DSH+SOC predicts that In6AlP4As3 (R3m) has a computed band gap of 1.10 eV.
DFT-LDA gives Sr2Ag2SiGe (P4mm) a computed band gap of 0.00 eV.
GW (G0W0@r2SCAN) gives GaSe (Pnnm, no. 58) a computed band gap of 2.25 eV. When GaSe (ε) is measured, the band gap is 2.0 eV (298 K, direct).
HSE predicts that Y2NiZn (P4/mmm, no. 123) (in the unit cell of Y2AuZn) has a computed band gap of 0.00 eV.
M06-SX gives HgScAu2Si2 (P-6m2, no. 187) ((0001)-plane biaxial strain: +3%) a computed band gap of 0.00 eV.
HSE predicts that MgLaCd2 (R-3m, no. 166) (in the unit cell of MgLaAg2) has a computed band gap of 0.00 eV.
GW (G0W0@PBEsol) predicts that Si2N2O (Cmc2_1, no. 36) ((100)-plane biaxial strain: -0.8%) has a computed band gap of 7.23 eV.
vdW-DF2 predicts that Mg3Pd2Cu (P4/mmm, no. 123) has a computed band gap of 0.00 eV.
DFT-LDA gives RbCsPtC2 (P3m1, no. 156) a computed band gap of 1.19 eV.
HSE06+D3(BJ) predicts that Ge3S3SeTe2 (P31m, no. 157) (in the unit cell of Hf3S3SeTe2) (remark: doubtful) has a computed band gap of 0.21 eV.
GFN1-xTB (tight binding) predicts that B2AsP (P3m1, no. 156) (m/n superlattice, m = 4, n = 4) has a computed band gap of 2.17 eV.
MS0 predicts that ZrCu2Al (P6_3/mmc, no. 194) has a computed band gap of 0.00 eV.